Computed values

Task: estimate the r2SCAN+rVV10 result for the (10-2) surface plane of Ba10Au3I17 in P21/m.
Answer: specific surface energy 0.38 J/m²

Task: estimate the the study of a defect (r2SCAN+rVV10, against HSE06's band edges) result for a H interstitial defect in Cu2MgSiTe4 in Pmn21.
Answer: energy of formation of the defect with the Fermi energy at the gap centre, in the growth limit that favours it 1.40 eV